| Formula | Functional | Closest Os contact distance at the base of the step [Å] | AIM atomic charge at the step's foot [e] | Absolute Hirshfeld spin moment at the foot of the step [Bohr magnetons] |
|---|---|---|---|---|
| Au/Os(0001) (single adatom, B step, triangular microfacet) | r2SCAN+rVV10 | 2.70 | -0.28 | 0.00 |